DFT results

1. HfIn2 (space group I41/amd), (001) surface, 20.1 Å film: DFT-PBEsol work function 3.94 eV
2. Pd2Cu2Sn(1 0 0) (space group C2/m), 12.6 Å thick layer: DFT-HSE06 work function 4.42 eV
3. MgYPdAu(1 1 0) (space group F-43m), 9.6 Å thick layer: rMS-RPBEl work function 3.15 eV
4. AgAu3Sn(0 0 1) (space group C2/c), 9.7 Å thick layer: DFT-PBEsol (remark: doubtful: the cells may differ in a second way, such as a distortion that only some of them made, so their differences needn't come from the stated change) work function 4.81 eV
5. Ni2Se3 (space group R-3c), (10-11) surface, 10.0 Å film: DFT-r2SCAN work function 5.40 eV
6. CaMgYZn(1 1 0) (space group F-43m), 7.8 Å thick layer: r2SCAN+SOC work function 3.40 eV
7. WIr, film with its surfaces parallel to the (110) planes, around 8 angstroms thick, outermost iridium swapped out for aluminum: DFT-HSE06 work function 4.17 eV
8. Ba2CoN2(0 0 1) (space group I4/mmm), 12.7 Å thick layer: DFT-PBEsol work function 1.46 eV